Crystal	Space group	System	Theory	Remark	Result
NiAu	P4/nmm, no. 129	-	HSEsol	doubtful: the cell isn't fully relaxed	volume 14.1 Å³ per atom
Au3InSnBi	R3	+1.8% shear strain between [11-20] and [1-100]	TM	-	theoretical band gap 0.00 eV
Ca₂SeH₂	I4/mmm, no. 139	-	GGA-PBEsol	-	energy of formation -1.16 eV per atom
MgTaAu₂	I4/mmm, no. 139	using the MgTaIr₂ cell parameters	r2SCAN meta-GGA	-	resistivity at 300 K 23.9 μΩ cm